Q: What does ωB97M-V//ωB97X-D3(BJ) give for the reactant complex of the gas-phase protolysis GaF3 + HCl → GaClF2 + HF (singlet) (remark: not checked against measurements)?
A: The enthalpy at 298 K relative to the separated reactants is -45.3 kJ/mol.

Task: estimate the r2SCAN-D4//ωB97X-D3(BJ) result for the product complex of the gas-phase abstraction TiCpCl3 + SiH3 → TiCpCl2 + SiH3Cl (doublet) (remark: not checked against measurements).
Answer: enthalpy at 298 K relative to the separated reactants -91.2 kJ/mol

Task: estimate the ωB97M-V//ωB97X-D3(BJ) result for the reactant complex of the gas-phase ligand exchange Mo(CH2CHCH2)Cp(CO)2 + AlH3 → MoHCp(CO)2 + AlH2(CH2CHCH2) (singlet) (remark: not checked against measurements).
Answer: enthalpy at 298 K relative to the separated reactants -54.6 kJ/mol

Q: What does PBE0-D3(BJ)//ωB97X-D3(BJ) give for the product-side complex on the gas-phase ligand-exchange pathway from WF6 + Al(CH3)2Cl to WClF5 + Al(CH3)2F (singlet) (remark: not checked against measurements)?
A: The enthalpy at 298 K relative to the separated reactants is -30.4 kJ/mol.

Q: What does PBE0-D3(BJ)//ωB97X-D3(BJ) give for the complex between the products Pt(CH2CHCH2)(HCOO) and CH3CHCH2 of the gas-phase Pt(CH2CHCH2)2 + HCOOH protolysis (singlet) (remark: not checked against measurements)?
A: The enthalpy at 298 K relative to the separated reactants is -56.6 kJ/mol.

Q: What does r2SCAN-D4//ωB97X-D3(BJ) give for the encounter complex for gas-phase conversion of MoO2Br2 and AlCl3 into MoO2BrCl and AlBrCl2 by ligand exchange (singlet) (remark: not checked against measurements)?
A: The enthalpy at 298 K relative to the separated reactants is -94.4 kJ/mol.

Q: What does r2SCAN-D4//ωB97X-D3(BJ) give for the product complex of the gas-phase ligand exchange SiHCl3 + AlH3 → SiH2Cl2 + AlH2Cl (singlet) (remark: not checked against measurements)?
A: The enthalpy at 298 K relative to the separated reactants is -104.5 kJ/mol.

Q: What does PBE0-D3(BJ)//ωB97X-D3(BJ) give for the product-side complex on the gas-phase ligand-exchange pathway from GaF3 + AlCl3 to GaClF2 + AlCl2F (singlet) (remark: not checked against measurements)?
A: The enthalpy at 298 K relative to the separated reactants is -233.2 kJ/mol.

Task: estimate the ωB97M-V//ωB97X-D3(BJ) result for the product complex of the gas-phase ligand exchange TiCpCl3 + AlH3 → TiHCpCl2 + AlH2Cl (singlet) (remark: not checked against measurements).
Answer: enthalpy at 298 K relative to the separated reactants -141.2 kJ/mol

Q: What does r2SCAN-D4//ωB97X-D3(BJ) give for the reactant complex of the gas-phase abstraction MoH2Cp2 + NH2 → MoHCp2 + NH3 (doublet) (remark: not checked against measurements)?
A: The enthalpy at 298 K relative to the separated reactants is -13.1 kJ/mol.

Task: estimate the r2SCAN-D4//ωB97X-D3(BJ) result for the product complex that precedes separation into HfCl3 and SiCl(OSiH3)3 in the vapor-phase HfCl4 + Si(OSiH3)3 reaction (doublet; second reactant: a molecular model of an E′ centre, which is a threefold Si with an unpaired electron; surface modeled: silica) (remark: not checked against measurements; strong spin-orbit coupling is left out).
Answer: enthalpy at 298 K relative to the separated reactants -36.5 kJ/mol

Task: estimate the ωB97M-V//ωB97X-D3(BJ) result for the reactant complex of the gas-phase ligand exchange Rh(acac)(cod) + BH3 → RhH(cod) + BH2OC(CH3)(CHC(CH3)(O)) (singlet; acac: acetylacetonate, cod: 1,5-cyclooctadiene) (remark: not checked against measurements).
Answer: enthalpy at 298 K relative to the separated reactants -76.6 kJ/mol

Q: What does r2SCAN-D4//ωB97X-D3(BJ) give for the product complex of the gas-phase reaction Si(OCH3)3(CH2CH2CH3) + Si(OH)3(Si(OH)3) → Si(OCH3)2(Si(OH)3)(CH2CH2CH3) + Si(OH)3(OCH3) (singlet; second reactant: a molecular model of an oxygen vacancy, which is an Si-Si bond; surface modeled: silica) (remark: not checked against measurements)?
A: The enthalpy at 298 K relative to the separated reactants is -75.1 kJ/mol.

Q: What does PBE0-D3(BJ)//ωB97X-D3(BJ) give for the reactant complex of the gas-phase abstraction AlF3 + SiCl3 → AlF2 + SiCl3F (doublet) (remark: not checked against measurements)?
A: The enthalpy at 298 K relative to the separated reactants is -52.1 kJ/mol.

Q: What does r2SCAN-D4//ωB97X-D3(BJ) give for the reactant complex of the gas-phase reaction MoO2Br2 + SiH(OSiH3)3 → MoO2(Si(OSiH3)3)Br + HBr (singlet; second reactant: a molecular model of a hydride; surface modeled: silica) (remark: not checked against measurements)?
A: The enthalpy at 298 K relative to the separated reactants is -24.2 kJ/mol.

Q: What does r2SCAN-D4//ωB97X-D3(BJ) give for the prereaction complex for gas-phase formation of Sn(CH3O)Cl and HCl from SnCl2 and CH3OH by protonolysis (singlet) (remark: not checked against measurements)?
A: The enthalpy at 298 K relative to the separated reactants is -74.5 kJ/mol.